Computed values

S on O's site in monoclinic ZrO2 in P21/c (in its lowest form at each charge) was studied in HSE06 (remark: not checked against measurements), where its lowest principal value of the elastic dipole tensor for q = +2, EF = E_VBM (positive = expansive) equals 5.9 eV, its P2 (principal elastic dipole components ordered P1 ≤ P2 ≤ P3, positive = expansive), q = +2, EF = E_VBM equals 11.0 eV and its largest principal value of the elastic dipole tensor in charge state +2 with the Fermi level at the VBM (positive for lattice expansion) equals 17.7 eV.
the aqueous oxidation of the Si-As bond of Si(OH)3-AsH2 (a cluster model of arsenic-doped silicon) by H2O2 (alternative path (not the lowest found) via multi-step oxidation, 3 extra explicit waters, 1 M etchant) was studied in PBE0-D3(BJ)/SMD//B3LYP-D4 (remark: this method missed its lab check), where its ΔG‡ at 25 °C (maximum rise in G from the reactants or any prior minimum) equals 98.6 kJ mol⁻¹.
Ge-doped rutile TiO2 (1 Ge replacing Ti in 8 formula units) ((110) thin film commensurately strained to MoO2, film space group Cm) was studied in HSE06 on r2SCAN+rVV10 geometries (remark: not checked against measurements; for one orientation of the dopants), where its computed energy gap equals 3.7 eV.
Within transition-state theory on r2SCAN+rVV10, the reaction Al-O + H2 → Al-H + H-O of one molecule with one Al-O bond in amorphous Al2O3 network (at one 1.83 Å bond selected for low transition-state and product energies, attacked Al coordinated by 5 O, leaving O by 3 Al, Al–O–Al angles of 118° and 148° to the breaking bond) (remark: not checked against measurements; a learned potential made the glass; other bonds change too; the search is unsure in glasses with a metal; includes a lasting rearrangement of the glass; no tunnelling or back reaction) is found to have a log10(r/s⁻¹) for the per-bond rate r at 400 °C and an equilibrium gas pressure of 1 bar of 1.7 and a log10(r/s⁻¹) for the per-bond rate r at 900 °C and an equilibrium gas pressure of 1 bar of 3.6.
Within PBEsol ΔSCF on r2SCAN+rVV10 geometries, a C atom (in a molecule with no bond to the surface; bonded to 3 H and C) of intact adsorbed EtOH on (2×1)-reconstructed Si(100) surface with one Si–OH and one Si–H per dimer, all Si–OH on the same side of the row (coverage = 0.85/nm2) is found to have a BE(C 1s) relative to E_vac of the surface prior to adsorption (single-line experimental calibration) of 289.49 eV.
Within RPBE//rev-vdW-DF2, the reaction CH3CH(CH3)NH2* → CH3C(CH3)NH2* + H* on Rh(111) is found to have a forward activation barrier from the adsorbed reactant of 1.13 eV and an ETS − E(gas-phase reactant) of 0.67 eV.
Ir(211) with adsorbed CCHCHCCCHO was studied in rev-vdW-DF2, where its net Bader charge of the adsorbate equals -0.88 e, its work function shift on adsorption at 1 adsorbate per 1.09 nm² equals -0.78 eV and its maximum harmonic vibrational wavenumber of the adsorbate equals 3060 1/cm.
Within r²SCAN, interstitial Cd in amorphous InGaZnO4 (charge state +2, averaged over the lowest-energy site in each cell) (remark: a learned potential made the glass) is found to have a q_Bader(Cd) of 1.29 e and a total magnetisation of 0 μB.